Calculated properties

At the HSE06-D3(BJ)//r2SCAN+rVV10 with a ωB97M-V cluster correction level, the etch step (*O)(*Si)(*SiH)SiF + HF(g) + H2O(g) → (*Si)(*SiH)SiF2···*OH + H2O(g) (HF adding across the Si-O back bond, with H2O as the proton's relay; O inserted in one of its back bonds) on Si(100)-2×1 with the dangling bond of every dimer atom saturated by one H (simulation box with 1.18 nm² in-plane area) (remark: r2SCAN+rVV10 missed its lab check on barriers; a better way to the gas may need less) shows an overall E_a (max. rise from any state to a later one, incl. desorption) of 1.30 eV.

According to HSE06//r2SCAN+rVV10, the reaction O(surface) + 2 HCl(g) → 2 Cl(surface) + H2O(g) on α-Al₂O₃(0001) (initially bare) after replacement of 0.7 O/nm² with 2 Cl per O (periodic surface cell, 1.37 nm² in area) (remark: not checked against measurements) has a cumulative average reaction energy up to this coverage, starting from zero of -1.67 eV.

According to PBE0-D3(BJ)//ωB97X-D3(BJ), the product complex of the gas-phase abstraction Mo(PhEt)2 + OH → Mo(cyclo[C(CHCH3)CHCHCHCHCH])(PhEt) + H2O (doublet; PhEt: ethylbenzene) (remark: not checked against measurements) has a 298 K enthalpy referenced to the isolated reactants of -149.3 kJ/mol.

According to ωB97X-D3(BJ), AlH(CH₃)₂ + SiH₂Cl₂ → Al(SiHCl₂)(CH₃)₂ + H₂ (silylation, gas phase) has a bond length r(Al–H) (reactant 1, reacting bond) of 1.59 Å, an Al-H Mayer BO (reacting bond, reactant 1) of 0.94, a first reactant's Hirshfeld charge on aluminum of 0.55 e, a d(H–Si) of the reacting bond in the second reactant of 1.47 Å and a Mayer bond order of the reacting H-Si bond in the second reactant of 0.94.